{"compound": "polar orthorhombic (Pca21) ZrO2 with Ce on 6.25% of the cation sites", "system": "clamped to the polar phase's (001) plane at 0% biaxial strain, in its own lowest orientation, one quasi-random Zr30Ce2O64 cell", "method": "r2SCAN+rVV10", "effective coordination number (ECN) of Ce": 6.7, "average bond distance of Ce to its bonded neighbors [Å]": 2.266, "effective coordination number (ECN) of Zr": 6.7, "average bond distance of Zr to its bonded neighbors [Å]": 2.149, "effective coordination number (ECN) of O": 3.4, "average bond distance of O to its bonded neighbors [Å]": 2.153}